Calculated properties

1. trigonal K3As2Br9 (No. 164): r2SCAN+rVV10 formation energy from the elements -1.1 eV/atom
2. hexagonal SrScZn4 (No. 191): r²SCAN formation energy from the elements -0.4 eV/atom
3. orthorhombic V2CrRu3 (No. 65): r²SCAN formation energy from the elements -0.2 eV/atom
4. hexagonal CaNi3Ge2 (No. 194): r²SCAN formation energy from the elements -0.5 eV/atom
5. cubic EuRuSn3 (No. 223): r²SCAN formation energy from the elements -0.5 eV/atom
6. triclinic Nb2Ni5Te6 (No. 2): r²SCAN formation energy from the elements -0.4 eV/atom
7. monoclinic Ag2IrBr4F2 (No. 12): r2SCAN+rVV10 formation energy from the elements -0.7 eV/atom
8. monoclinic CuCoMnTe3 (No. 11): r2SCAN+rVV10 formation energy from the elements -0.2 eV/atom